compound  system  method  remark  result
N vacancy with added H near the HfO2/GaN(0001) interface  Ga-face GaN(0001)/HfO2, interface no. 1, 1.5 Å on the GaN side  TASK  one site in one model; the passivant doesn't stay bonded at the defect; includes a wider rearrangement of the stack; its depth differs with its charge; the same calculation in HSE06 missed its lab check  (+4/+2) charge transition level above the VBM of GaN 1.65 eV; (+2/0) charge transition level above the VBM of GaN 2.49 eV
V_N defect in the interface region of SiO2 on GaN(1-100)  GaN side of interface 1, d = 0.5 Å, NN = 3 Ga + 1 Si  HSE06 hybrid DFT  one site in one model; a metastable level; the defect moves or rebonds away from this site; includes a wider rearrangement of the stack; this method missed its lab check  (+3/+2) charge transition level above the VBM of GaN 2.08 eV; E_CBM(GaN) − ε(+3/+2) 1.13 eV; (+3/+2) charge transition level above the VBM of amorphous SiO2 2.98 eV; conduction band minimum of amorphous SiO2 minus the (+3/+2) charge transition level 4.50 eV
an N vacancy near the interface of Al2O3 on GaN(0001)  0.9 Å into the GaN from interface 2, the N face, (000-1), of GaN against Al2O3  HSE06 hybrid DFT  one site in one model; a metastable level; includes a wider rearrangement of the stack; the defect moves or rebonds away from this site; an unsure charge correction; this method missed its lab check  (+3/+2) charge transition level above the VBM of GaN 2.42 eV
a Ga vacancy near the interface of Al2SiO5 on GaN(0001)  4.1 Å into the GaN from interface 2, the N face, (000-1), of GaN against Al2SiO5, at a site bonded to 4 N  HSE06 hybrid DFT  one site in one model; this method missed its lab check  (0/-1) charge transition level above the VBM of GaN 1.52 eV; E_CBM(GaN) − ε(0/-1) 1.69 eV; (0/-1) charge transition level above the VBM of amorphous Al2SiO5 2.47 eV; conduction band minimum of amorphous Al2SiO5 minus the (0/-1) charge transition level 3.24 eV; (-1/-2) charge transition level above the VBM of GaN 1.92 eV; E_CBM(GaN) − ε(-1/-2) 1.29 eV
a Ga dangling bond (backed by three N) with added SH near the interface of Si3N4 on the polar faces of GaN  0.6 Å into the GaN from interface 1, the Ga face, (0001), of GaN against Si3N4  TASK  one site in one model; a metastable level in HSE06; the glass itself may hold the carrier; a lower structure may be missing; the passivant also bonds to other atoms; a nearby site is lower; a lower state of another sort isn't counted; its depth differs with its charge; the same calculation in HSE06 missed its lab check  (+2/+1) charge transition level above the VBM of GaN 0.38 eV